First-principles data

r2SCAN+SOC gives rhombohedral LaY4(10-11) (space group #166) (9.2-Å-thick slab) a vacuum work function of 3.01 eV.

DFT (PBEsol) gives trigonal Nb4V2Mo3(10-10) (space group #164) (7.8-Å-thick slab) a vacuum work function of 3.92 eV.

DFT (PBEsol) gives the (11-20) surface of V2GaC (space group R-3m) (8.7 Å film) a vacuum work function of 3.96 eV.

hybrid DFT (HSE06) predicts that orthorhombic MnFe2Co3(0 1 0) (space group #65) (8.0-Å-thick slab) has a vacuum work function of 4.37 eV.

BEEF-vdW predicts that tetragonal SrMg2InSn(1 0 0) (space group #107) (11.7-Å-thick slab) (remark: doubtful: the k-mesh, or the interpolation on it, may be too coarse) has a vacuum work function of 3.75 eV.

r2SCAN+SOC predicts that the (001) surface of TaIr2 (space group I41/amd) (12.0 Å film) has a vacuum work function of 5.07 eV.

DFT (r2SCAN) predicts that monoclinic La2Ag2O5(1 0 0) (space group #12) (12.3-Å-thick slab) (remark: doubtful) has a vacuum work function of 4.77 eV.

DFT (PBEsol) predicts that trigonal Nb2CN(11-20) (space group #156) (6.2-Å-thick slab) has a vacuum work function of 3.81 eV.

DFT (PBEsol) predicts that cubic MgZrPdZn(1 1 0) (space group #216) (9.2-Å-thick slab) has a vacuum work function of 3.93 eV.

DFT (LDA) predicts that a (100) thin film of Y2Mo2Ge2C (~9 Å thick, indexed on the ordered crystal's axes) has a vacuum work function of 3.78 eV.

DFT (PBEsol) gives the (010) surface of Hf2TiMoN2 (space group Amm2) (11.2 Å film) a vacuum work function of 3.78 eV.

DFT (LDA) gives monoclinic Ti2Cr2C3(0 0 1) (space group #12) (4.8-Å-thick slab) (remark: doubtful: the result may owe much to the strain of another method's geometry) a vacuum work function of 4.15 eV.